Simulation summary

CaRh2 in Fd-3m (at 5 GPa) was studied in PET-OMat-S (machine-learned potential), where its lowest zone-centre optic mode frequency (negative when imaginary) equals 79.00 cm-1. Within DFT (PBEsol), rocksalt CsCl (-1% uniaxial strain along [111]) is found to have a lowest zone-centre optic mode frequency (negative when imaginary) of 97.90 cm-1, an average high-frequency dielectric constant of 2.504, an isotropically averaged refractive index n(λ → ∞) of 1.582 and an optical birefringence (extraordinary minus ordinary) of -0.003. Measurements on unstrained CsCl (B1, Fm-3m) find a refractive index of 1.534 (at 589 nm, high-temperature form). Measurements on unstrained CsCl (CsCl type, Pm-3m) find an electronic permittivity of 2.6 (infrared reflectivity oscillator fit). Within PBEsol+D3, CdHgTe2 in Pmn21 is found to have a lowest zone-centre optic mode frequency (negative when imaginary) of 20.09 cm-1. Within DFT (PBEsol), TiSiC2 in R3m, no. 160 (-0.75% biaxial strain in the (0001) plane) is found to have a lowest zone-centre optic mode frequency (negative when imaginary) of 160.2 cm-1.